First-principles data

formula; system; theory; result
initially bare Si(100), with buckled dimers (p(2×2)), then modified (added HCl: 6.8 per nm²); recoil ejection of H from the surface, kick along the outward normal to the H atom, which has 1 H-Si bond to the surface and lies 1.87 Å below the highest atom, 1.18 nm² cell at 0 K, one trajectory after a recoil of 3.861 eV; r2SCAN molecular dynamics; H kinetic energy perpendicular to the surface at 50.95 fs 0.10 eV
(111)-oriented copper with 13.7 × 10¹⁴ hydrogen atoms/cm² added to its bare surface; recoil ejection of H from the surface, outward normal impulse on an outermost hydrogen atom bound to the surface via 3 copper neighbors, recoil energy 2.76 eV, one trajectory in a 0.66 nm² simulation cell at 0 K; r2SCAN molecular dynamics; "H kinetic energy perpendicular to the surface at 2.42 fs 2.20 eV; H kinetic energy perpendicular to the surface at 5.38 fs 1.16 eV; H kinetic energy perpendicular to the surface at 9.9 fs 0.43 eV; H kinetic energy perpendicular to the surface at 15.62 fs 0.22 eV"